Computed values

SnTiSr3O7 [I4mm]
functional: MACE-MPA-0+D3(BJ) (machine-learned potential)
E_f: -2.9 eV atom⁻¹